Relaxed structures from a DFT study of a free-standing (110) film of 4 cation layers cut from non-polar orthorhombic (Pbcn) HfO2; indexed on a 4.9 × 5.7 × 5.2 Å cell, with 2 H2O taken up on each face per 39 Å² cell

They can include metastable forms, forms that only their symmetry keeps from distorting, and reference structures, such as a clean host or a free molecule. Many lattices were held, and may come from another functional. Learned potentials proposed many of the starting structures, and made any amorphous part.

A film (8 H, 16 Hf and 36 O atoms), relaxed in r2SCAN+rVV10:
60
Lattice="5.2045 0 0 0 7.5226 0 0 0 31.3" pbc="T T F"
H 4.658 5.548 7.008
H 2.336 1.887 7.324
O 3.212 1.861 7.708
O 4.9 5.755 7.911
H 1.457 4.854 8.432
H 0.306 7.454 8.363
O 0.375 0.639 9.035
O 2.131 4.496 9.036
Hf 3.84 1.679 9.541
Hf 3.891 5.442 9.647
O 4.75 3.498 9.833
O 2.987 7.25 9.847
O 2.161 2.092 10.682
O 0.369 5.854 10.757
Hf 1.289 0.139 10.954
Hf 1.239 3.872 10.955
O 4.807 1.2 11.503
O 2.957 4.907 11.51
O 2.196 0.075 12.765
O 0.365 3.827 12.774
Hf 3.9 1.121 13.313
Hf 3.872 4.88 13.331
O 2.975 2.921 13.544
O 4.789 6.686 13.543
O 2.178 5.275 14.448
O 0.382 1.514 14.45
Hf 1.282 3.323 14.669
Hf 1.287 7.091 14.663
O 2.989 0.606 15.223
O 4.78 4.367 15.224
O 2.185 3.262 16.485
O 0.388 7.022 16.482
Hf 3.89 0.544 17.039
Hf 3.887 4.304 17.047
O 4.791 2.354 17.257
O 2.99 6.116 17.258
O 2.193 0.944 18.162
O 0.383 4.705 18.163
Hf 1.278 2.748 18.383
Hf 1.296 6.511 18.38
O 4.802 0.04 18.94
O 2.977 3.799 18.942
O 0.367 2.682 20.198
O 2.207 6.445 20.197
Hf 3.872 3.734 20.76
Hf 3.908 7.494 20.756
O 3.006 1.78 20.971
O 4.775 5.541 20.972
O 0.389 0.367 21.893
O 2.186 4.128 21.895
Hf 1.308 2.175 22.098
Hf 1.269 5.938 22.097
O 4.809 3.22 22.683
O 2.973 6.981 22.682
H 2.85 0.212 23.308
H 4.932 3.974 23.308
O 2.163 1.753 23.848
O 0.411 5.517 23.846
H 2.839 2.27 24.292
H 4.937 6.033 24.286
